DFT results

compound & space group & method & result \\
\hline
Li3Ni4Ge4 & I-43m, #217 & DFT-r2SCAN & electrons per atom (filled shells, Ni 3d) 8.9; band centre from the Fermi level (filled shells, Ni 3d) -2.48 eV; electrons per atom (filled shells, Ge 4s) 1.6; band centre from the Fermi level (filled shells, Ge 4s) -8.99 eV; electrons per atom (filled shells, Ge 4p) 3.1; band centre from the Fermi level (filled shells, Ge 4p) -3.27 eV \\
Ba2ZnF6 & P21/c & DFT-r2SCAN & electrons per atom (filled shells, Ba 5p) 5.9; band centre from the valence band top (filled shells, Ba 5p) -9.28 eV; electrons per atom (filled shells, Zn 3d) 10; band centre from the valence band top (filled shells, Zn 3d) -2.84 eV; electrons per atom (filled shells, F 2p) 5.8; band centre from the valence band top (filled shells, F 2p) -1.93 eV \\
Ag6AuIn & P4/mmm, #123 & DFT-r2SCAN & electrons per atom (filled shells, In 5p) 2.6; band centre from the Fermi level (filled shells, In 5p) -3.41 eV \\
Ba19In9N9 & C2/m, #12 & r2SCAN+rVV10 & electrons per atom (filled shells, N 2p) 4.7; band centre from the Fermi level (filled shells, N 2p) -1.14 eV \\
GeTa3(PO4)6 & R3, #146 & DFT-r2SCAN & electrons per atom (filled shells, P 3p) 1.0; band centre from the valence band top (filled shells, P 3p) -9.48 eV; electrons per atom (filled shells, O 2p) 4.7; band centre from the valence band top (filled shells, O 2p) -6.96 eV \\
InGeSbO6 & P42nm, #102 & DFT-r2SCAN & electrons per atom (filled shells, In 5s) 0.5; band centre from the valence band top (filled shells, In 5s) -5.51 eV; electrons per atom (filled shells, In 5p) 0.7; band centre from the valence band top (filled shells, In 5p) -3.68 eV; electrons per atom (filled shells, Ge 4s) 0.6; band centre from the valence band top (filled shells, Ge 4s) -8.12 eV \\
Li2SnTeO6 & Pnn2, #34 & DFT-r2SCAN & electrons per atom (filled shells, Sn 5s) 0.6; band centre from the valence band top (filled shells, Sn 5s) -6.40 eV; electrons per atom (filled shells, Sn 5p) 0.9; band centre from the valence band top (filled shells, Sn 5p) -3.90 eV; electrons per atom (filled shells, Te 5s) 0.7; band centre from the valence band top (filled shells, Te 5s) -9.37 eV \\
BaAgIn2Ga & I4mm, #107 & DFT-r2SCAN & electrons per atom (filled shells, In 5p) 2.2; band centre from the Fermi level (filled shells, In 5p) -2.77 eV; electrons per atom (filled shells, Ga 4s) 1.3; band centre from the Fermi level (filled shells, Ga 4s) -5.97 eV; electrons per atom (filled shells, Ga 4p) 2.5; band centre from the Fermi level (filled shells, Ga 4p) -2.41 eV \\
Sc5AuAl4 & P4/mmm & DFT-r2SCAN & electrons per atom (filled shells, Sc 3d) 2.0; band centre from the Fermi level (filled shells, Sc 3d) -2.06 eV; electrons per atom (filled shells, Au 5d) 9.6; band centre from the Fermi level (filled shells, Au 5d) -5.35 eV; electrons per atom (filled shells, Al 3p) 2.4; band centre from the Fermi level (filled shells, Al 3p) -2.77 eV \\
Ag3Ga7 & C2/m & DFT-r2SCAN & electrons per atom (filled shells, Ag 4d) 9.7; band centre from the Fermi level (filled shells, Ag 4d) -5.36 eV; electrons per atom (filled shells, Ga 4s) 1.2; band centre from the Fermi level (filled shells, Ga 4s) -5.81 eV; electrons per atom (filled shells, Ga 4p) 2.0; band centre from the Fermi level (filled shells, Ga 4p) -4.15 eV \\
Ti2TaSi2 & P4/mbm, #127 & DFT-r2SCAN & electrons per atom (filled shells, Ti 3d) 3.0; band centre from the Fermi level (filled shells, Ti 3d) -1.87 eV; electrons per atom (filled shells, Ta 5d) 4.1; band centre from the Fermi level (filled shells, Ta 5d) -1.95 eV; electrons per atom (filled shells, Si 3p) 3.0; band centre from the Fermi level (filled shells, Si 3p) -3.58 eV \\
MnPdCuGa & F-43m, #216 & DFT-r2SCAN & electrons per atom (filled shells, Mn 3d) 5.5; band centre from the Fermi level (filled shells, Mn 3d) -3.25 eV; electrons per atom (filled shells, Pd 4d) 9.3; band centre from the Fermi level (filled shells, Pd 4d) -3.78 eV; electrons per atom (filled shells, Cu 3d) 9.7; band centre from the Fermi level (filled shells, Cu 3d) -3.38 eV \\
CaIr2Ge4 & Pnma, #62 & DFT-r2SCAN & electrons per atom (filled shells, Ir 5d) 8.1; band centre from the Fermi level (filled shells, Ir 5d) -3.18 eV; electrons per atom (filled shells, Ge 4s) 1.5; band centre from the Fermi level (filled shells, Ge 4s) -8.83 eV; electrons per atom (filled shells, Ge 4p) 2.8; band centre from the Fermi level (filled shells, Ge 4p) -3.73 eV \\
Cs9AlO4 & I4/mcm, #140 & r2SCAN+rVV10 & electrons per atom (filled shells, Cs 5p) 5.9; band centre from the Fermi level (filled shells, Cs 5p) -10.56 eV; electrons per atom (filled shells, Al 3p) 0.7; band centre from the Fermi level (filled shells, Al 3p) -4.19 eV; electrons per atom (filled shells, O 2p) 5.4; band centre from the Fermi level (filled shells, O 2p) -3.01 eV \\
SrMoSbO6 & P-31c & r2SCAN+U & electrons per atom (filled shells, Mo 4d) 3.4; band centre from the valence band top (filled shells, Mo 4d) -4.65 eV; electrons per atom (filled shells, Sb 5s) 0.7; band centre from the valence band top (filled shells, Sb 5s) -8.69 eV; electrons per atom (filled shells, Sb 5p) 1.0; band centre from the valence band top (filled shells, Sb 5p) -5.77 eV \\
Ag9Zn2Sn & P4/mmm, #123 & DFT-r2SCAN & electrons per atom (filled shells, Sn 5p) 3.2; band centre from the Fermi level (filled shells, Sn 5p) -3.28 eV \\